First-principles data

Within HSEsol, AgPtW (P4/nmm, no. 129) (biaxial ε∥ = -1.2%, (001) plane) is found to have a density of states within about 0.2 eV of the Fermi level of 0.340 states/eV per atom, an energy relative to the unstrained cell of 5.078 meV/atom and a mean in-plane stress, positive in tension of -4.552 GPa.
Br2CaO4 (Ccce, no. 68) was studied in rVV10, where its mean electron mass equals 0.65 electron masses.